First-principles data

formula & space group & system & method & remark & result \\
\hline
orthorhombic Sn₂CuNi & Pmma, no. 51 & zinc on the nickel site, sublattice concentration 1/8 & DFT (r2SCAN) & - & substitution energy 0.7 eV \\
hexagonal Sn₃Pd₂PtY₃ & P-62m, no. 189 & (10-10)-oriented surface, 12.9 Å thick film & HSEsol & - & calculated band gap 0.0 eV \\
orthorhombic FeOsP₂ & Pmc2₁, no. 26 & - & hybrid DFT (HSE06) & - & volume 12 Å³/atom \\
CoAu3Cu2Sn6 & C2/m & (100) surface, 19.4 Å film & HISS & doubtful: it includes the strain energy of another functional's geometry & surface energy 0.9 J/m2 \\
LaIn2BiSe4 & P2/m & - & hybrid DFT (HSE06) & - & calculated widest gap near the Fermi level 0.416 eV; calculated gap between filled and empty levels 0.416 eV \\
tetragonal SnGe₂ & I4₁/amd, no. 141 & (101)-oriented surface, 8.2 Å thick hydrogen-passivated film & DFT (r2SCAN) & - & surface energy relative to the bulk and H2 molecules 0.362 J/m² \\
tetragonal Cu₂La₂Mg & P4/mbm, no. 127 & (101)-oriented surface, 3.5 Å thick film & vdW-DF-C09 & - & work function 2.3 eV \\
monoclinic Bi₂RuLiO₆ & P2₁/c, no. 14 & neutral lithium vacancy defect, relative to the pure elements, supercell of 40 atoms & hybrid DFT (HSE06) & not the ground state; doubtful: it includes the strain energy of another functional's geometry & formation energy 4.2 eV \\
tetragonal Ir₃Mn & I4/mmm, no. 139 & neutral nitrogen interstitial, supercell size: 32 atoms, chemical potential limit: Ir-rich & DFT (PBEsol) & - & formation energy 2.1 eV \\
Ca6Mg5Al & C2/m & - & rMS-RPBEl & - & density of states within about 0.4 eV of the Fermi level 0.692 states/eV per atom \\
MoReS3Te & Pm & sheet, 2 layers & DFT (r2SCAN) & doubtful & work function 3.9 eV \\
orthorhombic NbTi₃Ge₈ & C222, no. 21 & - & DFT (LDA) & - & density of states within about 0.4 eV of the Fermi level 0.345 states/eV per atom \\
scheelite-type BaWO4 & I41/a & Mn substituting for W, 1 in 4 & DFT (PBEsol) & - & net spin moment of the cell 1 μB; largest spin moment on one atom 0.721 μB \\
rhombohedral Sr₂NH & R-3m, no. 166 & (11-20)-oriented surface, 13.2 Å thick film & DFT (r2SCAN) & - & electron affinity 1.2 eV \\
tetragonal Ag₅Ti₂ & I4/mmm, no. 139 & (110)-oriented surface, 4.1 Å thick film & DFT (r2SCAN) & - & surface energy 1.4 J/m2 \\
Ni5Cu2 & C2/m & - & hybrid DFT (HSE06) & - & calculated band gap 0.0 eV \\